{"compound": "Sn2NiCo2S2", "space_group": "C2/m, no. 12", "method": "PET-OMat-S (machine-learned potential)", "isotropic shear modulus μ (Hill approximation) [GPa]": 46.19, "E_VRH [GPa]": 118.6, "maximum phonon frequency at Γ (simulation cell) [cm-1]": 395.6, "enthalpy of mixing ΔH_mix from the R-3m end members Ni3Sn2S2 and Co3Sn2S2 [meV per atom]": 17.02, "ν_VRH": 0.284, "polycrystalline longitudinal sound velocity [km s⁻¹]": 4.649}
{"compound": "Ni2AlBi", "space_group": "Pmn21", "method": "DFT-LDA", "electronic density of states near the Fermi level (within about 0.2 eV) [states/eV per atom]": 0.532}
{"compound": "Pt5S2Se8", "space_group": "P1", "system": "neutral Pt-on-Se antisite (site 8 of 8), 30-atom cell", "method": "rVV10", "electronic density of states near the Fermi level (within about 0.4 eV) [states/eV per atom]": 0.198}
{"compound": "MnFe5", "space_group": "P-3m1", "method": "GGA-PBEsol", "electronic density of states near the Fermi level (within about 0.4 eV) [states/eV per atom]": 1.112, "spin polarization near the Fermi level [%]": 44.81, "maximum site-projected spin moment [μB]": 2.136}
{"compound": "(100)-oriented MnVC surface", "space_group": "I-4m2, no. 119", "system": "7.9 Å film", "method": "GGA-PBEsol", "remark": "doubtful", "surface energy γ [J m-2]": 2.28}
{"compound": "(010)-oriented SnSi5 surface", "space_group": "Imm2, no. 44", "system": "17.8 Å film, hydrogen-capped", "method": "PW91", "calculated band gap [eV]": 0.52}
{"compound": "PtZrS2Se2", "space_group": "Pm, no. 6", "method": "rev-vdW-DF2", "lattice parameter a [angstrom]": 5.919, "unit-cell edge length b [angstrom]": 3.681, "lattice parameter c [angstrom]": 6.006, "calculated density [g/cm³]": 6.456, "average nearest-neighbor distance [angstrom]": 2.483, "β (conventional cell) [deg]": 92.14}
{"compound": "HfNi2Si2", "space_group": "I4/mmm", "system": "Ga substituting for Si, 1 in 10", "method": "GGA-PBEsol", "lattice parameter a [angstrom]": 3.722, "lattice parameter c [angstrom]": 9.636, "mean dopant–neighbour distance over the 5 closest atoms [angstrom]": 2.320, "ΔV/V (per-atom volumes) [%]": 0.845}
{"compound": "IrNiCoSi6", "space_group": "Imm2, no. 44", "method": "r²SCAN", "electronic density of states near the Fermi level (within about 0.4 eV) [states/eV per atom]": 0.237, "enthalpy of mixing ΔH_mix from the Immm end members CoNi2Si6 and CoIr2Si6 [meV per atom]": -7.483}
{"compound": "Al2PAs", "space_group": "Cm", "system": "Cd substituting for Al (next to 1 As and 3 P), under -3.6% of biaxial strain in the (11-20) plane ({110} on the underlying cubic axes), 1 in 18", "method": "GGA-PBE", "remark": "doubtful: it includes the strain energy of another functional's geometry", "substitution energy [eV]": 1.80}
{"compound": "ordered Hf0.5Ti0.5O2", "space_group": "I41/amd, no. 141", "method": "DFT-LDA", "mean atomic volume [Å^3/atom]": 11.7}
{"compound": "CrTi2N3", "space_group": "Immm, no. 71", "method": "PET-OMat-S (machine-learned potential)", "lowest zone-center optical phonon frequency (negative if imaginary) [cm-1]": 74.80}
{"compound": "Zr2CS MAX phase", "space_group": "P63/mmc, no. 194", "system": "N dopant on a C site (N(C)), 1 in 8", "method": "GGA-PBE", "electronic density of states near the Fermi level (within about 0.4 eV) [states/eV per atom]": 0.250}
{"compound": "Ga2CdO4 spinel", "system": "In dopant on a Ga site (In(Ga)), 1 in 8", "method": "PET-OMAD-S (machine-learned potential)", "substitution energy [eV]": 0.88}
{"compound": "(010)-oriented PtCoGeSi surface", "space_group": "Pmc21, no. 26", "system": "6.0 Å film", "method": "r2SCAN+rVV10", "remark": "doubtful: it includes the strain energy of another functional's geometry", "surface energy γ [J m-2]": 2.19}
{"compound": "ScTaPb4", "space_group": "F222", "method": "GGA-PBE", "mean atomic volume [Å^3/atom]": 25.1}